Calculated properties

Calculations on a Ga atom (bonded to 4 O at 1.85 to 1.91 Å) in low-density amorphous structure of InGaZnO4 at 5.53 grams per cubic centimetre (sample 1, generated by quenching, no defect introduced) with DFT (r2SCAN) (remark: such values missed their lab check; a learned potential made the glass) yield a quadrupole coupling C_Q of ⁷¹Ga of 14.0 MHz and a field-gradient asymmetry η of 0.60.